| Crystal | Space group | Case | Functional | Remark | Result |
|---|---|---|---|---|---|
| ZrTaPd6 | P63/mmc | (20-21) surface plane | r2SCAN | - | surface energy γ 1.95 J m⁻² |
| NaY2OF5 | I-4m2 | - | r2SCAN | - | average volume per atom 13.1 Å^3/atom |
| Ti3AlB4N2 | P63/mmc | (10-14) surface plane | r2SCAN | - | surface energy γ 2.82 J m⁻² |
| CuNbO3 | C2/m | (110) surface, on: cation | r2SCAN | - | H2O adsorption energy at a metal or metalloid cation site -0.72 eV; NH3 adsorption energy at a metal or metalloid cation site -0.98 eV; adsorption energy difference (H2O minus NH3) at a metal or metalloid cation site 0.26 eV |
| NaY4GaS4 | I4/m | (310) surface plane | PBEsol | - | surface energy γ 0.67 J m⁻² |
| Sr8Ca8Y7Ru8O45(BO3) | P1 | - | HSE06 | - | computed bandgap energy 2.35 eV |
| TaWS | P4/nmm | - | r2SCAN | - | ΔH_f -0.49 eV atom⁻¹ |
| Sr4Ca6(O2)(PO4)6 | P-1 | - | r2SCAN | - | magnetization M 0.00 μ_B/atom |
| Cu2TiO3 | Fd-3m | - | HSE06 | - | computed E_g (direct) 1.10 eV; calculated density 4.83 g/cm³; E_compound − E_competing phases 169 meV/atom |
| wurtzite InSb | P63mc | - | r2SCAN+rVV10, with faces that a learned potential relaxed and DFT didn't | - | 5 nm particle formation energy from slabs optimized with a machine learning potential rather than DFT -0.029 eV atom⁻¹ |
| CaPt2In7 | I4/mmm | (116) surface plane | r2SCAN | - | surface energy γ 0.81 J m⁻² |
| Dy3Pt7Ge4 | C2/m | - | r2SCAN | - | average volume per atom 17.7 Å^3/atom |
| MoRe7Al4 | Cm | - | r2SCAN | - | ΔH_f -0.29 eV atom⁻¹ |
| GdTi4C2O4 | P2/m | - | r2SCAN | - | average volume per atom 11.5 Å^3/atom |
| CdZrSn5O13 | C2/m | (001) surface plane | r2SCAN | - | surface energy γ 1.15 J m⁻² |
| Bi2O3 | Pa-3 | - | r2SCAN | - | magnetization M 0.00 μ_B/atom |
| LaNi2In2 | C2/m | (40-1) surface plane, treated as non-magnetic | PBEsol | - | electron work function 3.81 eV |
| NaCu15Zn8Sn8OTe7Se24 | P1 | - | HSEsol | - | calculated density 5.71 g/cm³; E_compound − E_competing phases 36 meV/atom |
| Sc2HfFe5Co | R-3m | - | r2SCAN | - | average volume per atom 14.5 Å^3/atom |
| Co2RhPt | P2/m | - | r2SCAN | - | ΔH_f -0.07 eV atom⁻¹ |
| Na2La4Ge2Te3 | P-3m1 | - | r2SCAN | - | ΔH_f -1.35 eV atom⁻¹ |
| Na2Ga2SiSe6 | I4/mcm | - | a learned potential, on slabs that it relaxed and DFT didn't | - | ⟨γ⟩_Wulff (MLIP-relaxed slabs, not DFT-relaxed) 0.32 J m⁻²; surface area share of the dominant form in the equilibrium morphology (slabs relaxed by ML potential, not DFT) 50 %; equilibrium crystal shape (ECS) flatness (slabs relaxed by ML potential, not DFT) 1; Wulff shape elongation (MLIP-relaxed slabs, no DFT relaxation) 2.9; sphericity Ψ of the Wulff construction from slabs optimized with a machine-learned interatomic potential and not with DFT 0.82 |
| Ir19Al18Si24 | I4/mmm | - | r2SCAN | - | shear elastic modulus 57 GPa; E 156 GPa |
| TmPt9Bi2 | P-3m1 | (0001) surface plane | the study of adsorption in HSE06+D4 (starting from r2SCAN's structures) | - | H adsorption energy (HSE06+D4) -0.74 eV; S adsorption energy (HSE06+D4) -1.71 eV; ΔE_H* − ΔE_S* at the HSE06-D4 level 0.97 eV |
| Pb6La2HfSn2Te13 | P-1 | (1-11) surface plane | r2SCAN+rVV10 | - | surface energy γ 0.36 J m⁻² |
| BiInO4 | P-421m | (102) surface | r2SCAN | - | surface energy γ 1.30 J m⁻² |
| Fe3Co7 | Cmmm | - | r2SCAN | - | bulk modulus 201 GPa |
| Ti6N7 | Cm | (010) surface plane | r2SCAN | - | surface energy γ 1.30 J m⁻² |
| Be3CrO6 | P-421m | - | r2SCAN+rVV10 | - | calculated density 3.24 g/cm³; E_compound − E_competing phases 68 meV/atom; cohesive energy of the solid 5.68 eV atom⁻¹ |
| Sm2BiSbO7 | C2221 | - | r2SCAN | 4f moments left out | magnetization M 0.00 μ_B/atom |
| BaBPO5 | P3221 | - | r2SCAN | - | shear elastic modulus 47 GPa; E 120 GPa |
| 2H-VS2 | - | - | r2SCAN+rVV10 | - | shear elastic modulus 29 GPa; E 73 GPa |